First-principles data

r²SCAN predicts that Sn2Cd3S2Se3 (R3m) has a crystallographic density D$_x$ of 6.164 g/cm^3, a mean distance to the closest neighbouring atom of 2.841 angstrom, a cell parameter a of 4.056 angstrom, a lattice parameter c of 49.67 angstrom and an average distance from the Cd site to its 6 nearest neighbors of 2.818 angstrom.
HSE06 predicts that AuBr$_6$Cs$_2$H (#139) has a crystallographic density D$_x$ of 4.444 g/cm^3, a mean distance to the closest neighbouring atom of 2.519 angstrom, a cell parameter a of 8.147 angstrom, a lattice parameter c of 10.62 angstrom and a first-shell ⟨d⟩ at the Br site of 2.194 angstrom.
r²SCAN gives Al$_2$As$_4$BGa (#44) a crystallographic density D$_x$ of 4.337 g/cm^3, a mean distance to the closest neighbouring atom of 2.252 angstrom, a cell parameter a of 4.008 angstrom, a lattice parameter b of 12.83 angstrom, a lattice parameter c of 6.467 angstrom and a first-shell ⟨d⟩ at the As site of 2.316 angstrom.
r²SCAN predicts that CdGeMg$_3$O$_6$ (#160) has a crystallographic density D$_x$ of 4.337 g/cm^3, a mean distance to the closest neighbouring atom of 1.911 angstrom, a cell parameter a of 3.341 angstrom, a lattice parameter c of 42.05 angstrom and an average distance from the Ge site to its 5 nearest neighbors of 1.907 angstrom.